{"formula": "HfZr2TiO8", "sg": "I-42m", "case": "neutral Zr vacancy, 24-atom cell, from the pure elements", "xc": "PBEsol", "remark": "doubtful", "formation energy E_f [eV]": 15.11}
{"formula": "ZrTaAlC", "sg": "P-3m1", "xc": "TPSS", "DOS within ~0.4 eV of EF [states/eV per atom]": 0.355}
{"formula": "(101̄0) hcp Cu surface", "case": "film 13.1 angstroms in thickness", "xc": "WC", "remark": "doubtful: it includes the strain energy of another functional's geometry", "γ_surf [J m⁻²]": 1.71, "measured": "Cu (Fm-3m): mean surface energy = 1.7 J/m² (approximate, solid-vapour)"}
{"formula": "Al3GaP4", "sg": "Cm", "case": "(010) surface, 3.9 Å film", "xc": "PBE+D3(BJ)", "VBM depth below vacuum [eV]": 5.78}
{"formula": "ZrWC", "sg": "P3m1", "case": "(11-20) surface, 4.7 Å film", "xc": "PBEsol", "DOS within ~0.2 eV of EF [states/eV per atom]": 0.619}
{"formula": "fcc In", "case": "substitutional Ag (AgIn), 1 out of 27", "xc": "optB86b-vdW", "DOS within ~0.4 eV of EF [states/eV per atom]": 0.455}
{"formula": "(001) t-NbLaO₄ surface", "case": "film 5.8 angstroms in thickness", "xc": "PBEsol", "average nearest-neighbor distance ⟨dNN⟩ [Å]": 1.940, "slab thickness between the outermost nuclei [Å]": 4.589, "minimum distance between any two atoms [Å]": 1.823}
{"formula": "NiSi", "case": "thin (001)-oriented layer, thickness ~11 Å, Pt replacing the outermost Ni atoms", "xc": "PBE", "DOS within ~0.2 eV of EF [states/eV per atom]": 0.332}